DFT results

Compound	Space group	System	experiment	Method	Remark	Formation energy [eV/atom]
ScGdO<sub>3</sub>	Ia-3	disordered solid solution	-	r²SCAN	-	-3.75
Ba0.25Sr0.75Cu2O2	I41/amd	random alloy	-	r²SCAN	-	-1.51
Ba<sub>6</sub>Sr<sub>2</sub>Mg	C2/m	-	-	r²SCAN	-	-0.02
CdI2-type titanium ditelluride	-	-	formation enthalpy = -50.9 kcal/mol	r²SCAN+rVV10	-	-0.83
C8H7NdO9	P-1	-	-	r²SCAN+rVV10	-	-1.09
SrCu<sub>0.5</sub>Pt<sub>1.5</sub>Sb<sub>2</sub>	P4/nmm	disordered solid solution	-	r²SCAN	The cell didn't keep the structure that is given, since the atoms of one kind of site moved 0.30 Å together, so its values are those of a distorted form	-0.76
SrSnF<sub>4</sub>	P4/nmm	-	-	r²SCAN+rVV10	-	-3.36
SrV<sub>2</sub>O<sub>6</sub> (strontium metavanadate)	C2/c	-	-	r²SCAN	-	-2.80
NbO (niobium monoxide)	Pm-3m	-	formation enthalpy = -405.8 kJ/mol (298 K)	r²SCAN	-	-2.22
VMo<sub>2</sub>O<sub>6</sub>	P4<sub>2</sub>/mnm	-	-	r²SCAN	-	-2.27
ZrHSCl	R3m	-	-	r²SCAN+rVV10	-	-1.58
LaRh<sub>0.25</sub>Cu<sub>0.75</sub>Ge<sub>2</sub>	Cmcm	disordered solid solution	-	r²SCAN	-	-0.75
Ti3VC2	Imma	-	-	r²SCAN	-	-0.69
LuMoO<sub>4</sub>	C2/c	-	-	r²SCAN+U	-	-2.88
Ca3Al2N4	C2/c	-	-	r²SCAN	-	-1.33
Zr<sub>5</sub>Si<sub>0.75</sub>Ir<sub>2.25</sub>	P6<sub>3</sub>/mcm	disordered solid solution	-	r²SCAN	-	-0.78
V<sub>0.75</sub>Mo<sub>2.25</sub>Ge	Pm-3n	disordered solid solution	-	r²SCAN	-	-0.26
FeTiO3	R-3c	random alloy	-	r²SCAN+U	-	-2.54
Pt<sub>0.25</sub>W<sub>0.75</sub>Se<sub>2</sub>	P6<sub>3</sub>/mmc	disordered solid solution	-	r²SCAN+rVV10	The cell didn't keep the structure that is given, since its atoms lie 0.35 Å (rms) from their sites, so its values are those of a distorted form	-0.42
AlAs<sub>0.033</sub>N<sub>0.967</sub>	P6<sub>3</sub>mc	disordered solid solution	-	r²SCAN	-	-1.54
Ti2Ta2C3	C2/m	-	-	r²SCAN	-	-0.88
BiSnSe	R3m	-	-	r²SCAN+rVV10	-	-0.23
EuOBr (europium oxybromide)	P4/nmm	-	-	r²SCAN+rVV10	-	-2.75
MgNb<sub>3</sub>O<sub>8</sub>	Cm	-	-	r²SCAN	-	-2.89